Crystal; Space group; System; Theory; Remark; Result
the aqueous cleavage of the Si-N bond of Si(CH3)(OH)2-NHSiH3 (a cluster model of SiCN) by acid hydrolysis with H3O⁺; -; 3 further explicit waters, etchant at 1 mol/L, associative path; r2SCAN-D4/SMD//B3LYP-D4; "this method missed its lab check; ωB97M-V's Si-N barriers are far below those from measured etch rates"; "Δ‡G at 25 °C (greatest increase from the reactants or any preceding local minimum) 42.0 kJ/mol; lg(k/s⁻¹) per bond from Eyring theory at 25 °C and c(etchant) = 1 mol/L 5.4"
wurtzite Al0.67Sc0.33N with Zn on 2.08% of the cation sites and Si on 2.08% of the cation sites; -; stress-free, one quasi-random Al30Sc16SiZnN48 cell; HSE06; -; "clamped static relative permittivity perpendicular to the c axis 9.29; ε33^S (static) 13.02"
bixbyite In2O3; Ia-3; Cu on In's site, S6-symmetric In site, charge +2, no free-carrier scattering, 1e20 defects/cm³; HSE06 (partly with r2SCAN force constants) + T-matrix and Boltzmann transport; "the same calculation in r2SCAN missed its lab check on dopants that give free carriers; the defect's scattering is probably a little low"; "lattice thermal conductivity suppression (1 − κL/κL,0) at room temperature 8.8 %; Δ(1/κ) at room temperature 7.5 m K/kW"
α-cristobalite SiO2(101) with 4.9 single silanols per nm²; -; "band of the Si-O stretch of OH bonded to Hf and Si (mixed with the motion of the slab's own bonds; one mode per cell) at the reacting site after the step O-H* + Hf(OMe)4 → O-Hf(OMe)3* + MeOH, 1.6 nm² cell"; rev-vdW-DF2; "such values missed their lab check in r2SCAN+rVV10; the product may have lower forms"; harmonic frequency 822 1/cm
reaction Ti(NH3)CpCl2* → TiCpCl2* + NH3* on N/Ti-terminated TiN(100); -; -; optB88-vdW//rev-vdW-DF2; this method puts whole depositions too far uphill; reaction energy for separately adsorbed reactants and products -0.89 eV
cubic diamond (C); -; Ti_C center; HSE06; "less sure for a partly filled d or f shell; a charge may not be stable; the host's gap may be too narrow; this method missed its lab check"; "E(+/0) - E_VBM 0.01 eV; E_CBM - E(+/0) 5.29 eV"
amorphous InZnO_x (In/Zn = 1/5); -; "O atom (bonded to 4 Zn; 3.19 Å from the defect) at an O vacancy (charge +2; the missing O was bonded to 4 Zn; nearest metals Zn at 1.9 Å, Zn at 2.0 Å, Zn at 2.1 Å, Zn at 2.5 Å and Zn at 2.9 Å)"; LAK on r2SCAN geometries; "such values missed their lab check; a learned potential made the glass"; ¹⁷O QCC (C_Q) -3.02 MHz
a-Si3N4 with 4.3 NH2/nm² and 4.3 NH/nm²; -; reaction N-H* + PH2(tBu) → N-PH(tBu)* + H2 (PH2(tBu) = (tert-butyl)phosphine), 1.16 nm² cell; r2SCAN+rVV10; "its edge-sharing tetrahedra may be unusually reactive; one patch of a glass that a learned potential made; the slab has a lower form"; P–N bond length of the newly formed bond in the product 1.71 Å
gaseous SiBr2I; -; name: dibromoiodosilyl radical; binary-encounter-Bethe (BEB) theory on Hartree-Fock orbitals with an ωB97M-V threshold; not checked against measurements; "total EI cross section (70 eV) 15.5 Å²; total EI cross section (100 eV) 14.4 Å²; total EI cross section (200 eV) 10.6 Å²; total EI cross section (500 eV) 5.83 Å²; total EI cross section (1000 eV) 3.44 Å²"
amorphous In-Ga-Zn oxide (In:Ga:Zn = 10:1:1); -; "O atom (bonded to 3 In; 3.82 Å from the defect) at an O vacancy holding two H (charge +2; as one H on metal and a hydroxyl; the missing O was bonded to 3 In and 1 Zn; nearest metals In at 1.9 Å, In at 2.3 Å, Zn at 2.6 Å, In at 2.8 Å and In at 3.4 Å)"; r²SCAN; "not checked against measurements; a learned potential made the glass; without the cell's charged background, about 0.2 eV higher per unit of positive charge; with the core hole its sign may differ"; "O 1s BE shift (initial state only) vs. mean O BE of the defect-free film -0.60 eV; initial-state chemical shift of the O 1s XPS binding energy from the same atom's defect-free value 0.07 eV"
Pt2Si; I4/mmm; (103) surface, outer planes as cut: Si/Pt/Pt/Si at depths of 0.0/0.4/1.3/1.8 Å, axes: 4.0 × 4.0 × 6.0 Å; rev-vdW-DF2; not checked against measurements; "specific surface energy (at mid-range chemical potentials) 1.83 J m-2; specific surface energy (Si-poor limit) 2.06 J m-2; specific surface energy (Si-rich limit) 1.61 J m-2"
Ca+Zr co-substituted AlN in the zinc blende structure (cation site fractions: Ca 12.5%, Zr 12.5%); -; stress-free, one quasi-random Al36Ca6Zr6N48 cell; LDA; not checked against measurements; energy relative to the wurtzite phase 75.1 meV per formula unit
*CH3CH2CH2CH3 → *CH3CH2CH2CH2 + *H over W(110); -; -; harmonic transition-state theory on RPBE//rev-vdW-DF2; -; "log10(k_rev/s⁻¹) at 300 °C, per site at unit coverages 1.5; log10 of the reaction probability per gas-surface collision at 300 °C -13.3"
MoNI3* dissociation to MoI3* and N* on β-Mo2N(001) (Mo/N termination); -; -; RPBE//rev-vdW-DF2; "this method puts whole depositions too far uphill; the program warned about an electronic state"; reaction energy for separately adsorbed reactants and products 0.56 eV
polar o-HfO2 with 3.12% of the cations replaced by Ca and 1.56% of the O sites left vacant as compensation; -; (001) film at -3% biaxial strain, one quasi-random Hf31CaO63 cell, uniform polarization reversal with the polar and spacer layers swapping roles; r²SCAN; not checked against measurements; "polarization reversal barrier 84.0 meV per formula unit; energy of the switched state relative to the initial state, with the dopant sites unchanged 26.3 meV per formula unit; Ps along c (ΔP/2) 57.3 μC/cm2"
perovskite BaTiO3 with 1 V_Ba + 1 V_O per 8 f.u.; -; lowest arrangement found, stress-free, space group Cm, pseudocubic axes a ≤ b ≤ c; r2SCAN+rVV10; "this method missed its lab check; the cell is polar, so this may be a frozen ferroelectric's response"; "soft-mode wavenumber along a 196 1/cm; frequency of the soft mode polarized along b 196 1/cm; ω_soft (E ∥ c) 168 1/cm; soft-mode fraction of the ionic dielectric constant along a 0.18; proportion of the ionic dielectric response along b arising from the soft phonon 0.18; proportion of the ionic dielectric response along c arising from the soft phonon 0.18"
the aqueous cleavage of the Ge-Si bond of GeH2(SiH3)-SiH3 (a cluster model of SiGe) by water (helped by NH3); -; 3 further explicit waters, etchant at 1 mol/L, direct path with no adduct; PBE0-D3(BJ)/SMD//B3LYP-D4; this method missed its lab check; "ΔGRC relative to isolated reactants (T = 25 °C) 27.6 kJ/mol; Gibbs energy with respect to the infinitely separated reactants of the intermediate with the bond cleaved and a new group attached to the centre at 25 °C 137.3 kJ/mol; relative free energy of the second transition structure (H transfer) at 25 °C, with the sum of the isolated reactants set to zero 142.0 kJ/mol; ΔGPC relative to isolated reactants (T = 25 °C) 46.8 kJ/mol"
bare Ru(0001); -; "reaction [C2H5O]* + Hf(MeCp)2Me(OMe) → Me* + [C2H5O]Hf(MeCp)2(OMe) (Hf(MeCp)2Me(OMe) = methoxo(methyl)bis(methylcyclopentadienyl)hafnium) at a full inhibitor layer of ethanol (bound by EtOH → C2H5O* + ½ H2; 5.7 per nm²), 1.57 nm² cell, gas at 10 Pa"; transition-state theory on rev-vdW-DF2//r2SCAN+rVV10; "not checked against measurements; an unconfirmed saddle; with estimated vibrations"; log10 of the forward rate constant from the adsorbed state (s⁻¹) at 250 °C -9.1
an O vacancy near the interface of Si4O5N2 on Si(001); -; 4.7 Å into the amorphous Si4O5N2 from interface 1, total charge 0, reaction: among the atoms of Si-Si + H2O, a step that breaks O-H and forms Si-H; r²SCAN; "one path at one site in one model; may include a change elsewhere in the stack; not checked against measurements"; energy change of the reaction (products minus reactants) -3.35 eV
the first intermediate in the aqueous cleavage of the Si-N bond of Si(OH)2-NH in the ring Si(OH)2NH(SiH2NH)2 (a cluster model of silicon nitride) by water (helped by H3PO4); -; "3 further explicit waters, etchant at 1 mol/L, associative path; at this point: adduct"; B3LYP-D4/C-PCM; -; Si(central)–N(leaving) bond length 1.729 Å
gas-phase dissociative ionization e⁻ + SnMe2F2 → SnMeF2⁺ + CH3 + 2 e⁻; -; -; PBE0-D3(BJ)//ωB97X-D3(BJ); not checked against measurements; thermodynamic threshold energy at 0 K 11.20 eV
Si2 Ti1; Fddd; one H atom captured by the Si monovacancy, H next to 1 Si and 2 Ti; r²SCAN; not checked against measurements; "interstitial H–vacancy binding energy without zero-point correction (positive = attractive) 0.76 eV; binding energy Eb between the vacancy and the H interstitial (zero-point vibrations included, positive if binding is favourable) 0.80 eV"
Ti substituting for Al at the Σ5 (310)[001] symmetric tilt grain boundary in CsCl-type IrAl; -; one solute atom per 0.85 nm²; PBEsol; not checked against measurements; effect of solute on work of separation, per solute atom, Rice-Wang (positive = cohesion-enhancing, negative = embrittling), without solute rearrangement to other surface sites 0.56 eV
a 4-layer stack of WSe2 in AbA BcB CaC AbA stacking; -; sites lettered from the bottom, anions in capitals; rev-vdW-DF2 with spin-orbit coupling; not checked against measurements; calculated bandgap energy 0.90 eV
amorphous In-Ga-Zn oxide (In:Ga:Zn = 3:2:1); -; "O vacancy holding one H (charge 0; as H on metal; the missing O was bonded to 1 In, 2 Ga and 1 Zn; nearest metals In at 1.8 Å, Ga at 2.0 Å, Zn at 2.2 Å, Ga at 2.5 Å and Ga at 3.5 Å)"; LAK on r2SCAN geometries; "not checked against measurements; a learned potential made the glass; it may ionize in a larger cell; this form is never the stable one in HSE06"; "root-mean-square width of the entire electron spin resonance spectrum arising from indium, gallium and hydrogen hyperfine interactions 136.4 mT; standard deviation σ of the entire In, Ga and H hyperfine pattern in ESR after removing the nucleus with the largest contribution 52.8 mT; spin-density participation ratio normalised to a cell of about 170 atoms 0.053"
Ni; Fm-3m; atomic O_ads on the (111) face, unreconstructed, with the A step (close-packed, with a square microfacet), on the vicinal (557) surface with terraces 12.0 Å wide, one O per 7.3 Å of step, with O at the step, bonded to 2 Ni of the step's edge; PBEsol; -; "z − z(unrelaxed step edge) 1.09 Å; lateral distance from the unrelaxed step edge (positive towards the lower terrace) 0.44 Å; nearest O–Ni separation 1.73 Å"
gas-phase ligand-exchange reaction InF3 + Si2H6 → InHF2 + SiH3SiH2F; -; -; CCSD(T)//ωB97X-D3(BJ); "not checked against measurements; its basis overbinds saddles with such heavy atoms, so the barrier is probably too low"; enthalpy barrier at 298 K with respect to the free reactants on the singlet potential energy surface -9.2 kJ/mol
otherwise H-covered Si(110); -; cell's unreacted Si-H bonds (9, held in place) around the step SiH4(g) → SiH3* + H* (at two bonded surface atoms (bare Ge and bare Ge)), 1.3 nm² cell; PBEsol Born charges; "not checked against measurements; rough, from few k-points"; total stretching-mode intensity IIR before the reaction step (surface-normal field) 66 km/mol
low-density amorphous InGaZnO4 (4.75 g/cm³); -; O atom (bonded to 1 In, 1 Ga and 1 Zn at 1.84 to 2.05 Å) (the lower in coupling of 2 such), defect-free, quenched sample 5; r²SCAN; "such values missed their lab check; a learned potential made the glass"; "¹⁷O QCC (C_Q) 4.47 MHz; asymmetry ηQ of the quadrupole coupling tensor 0.40"
baddeleyite-type HfO2; -; Au_Hf center, charge +1; r²SCAN; -; "q_Bader(O) for one atom 2.0 Å from the defect center (lower of 2 distinct values at this distance) -1.14 e; 3-atom average QTAIM charge for the higher-valued of 2 kinds of O site 2.0 Å from the defect centre -1.04 e; mean Bader charge on 2 O atoms at 2.1 Å from the defect centre -1.14 e; Bader effective charge of an individual O atom at a distance of 2.8 Å from the defect center -1.29 e; Bader effective charge of an individual Hf atom at a distance of 3.2 Å from the defect center 2.65 e; mean Bader charge on 3 Hf atoms at 3.4 Å from the defect centre 2.65 e"
gaseous AlH2(NEtMe2); -; name: (ethyldimethylamine)dihydridoaluminium; ωB97M-V//ωB97X-D3(BJ); -; "aluminum 3p content of the orbital containing the added electron in the relaxed negative ion 61 %; aluminum 3s content of the orbital containing the added electron in the relaxed negative ion 26 %; hydrogen 1s content of the orbital containing the added electron in the relaxed negative ion 10 %; root-mean-square radius of the excess electron's orbital at the optimized anion geometry 2.2 Å"
Al1 Ru1; Pm-3m; Pd_Ru center; RPBE + defect scattering theory; not checked against measurements; residual resistivity per atomic percent in the dilute limit 2.05 μΩ cm per at.%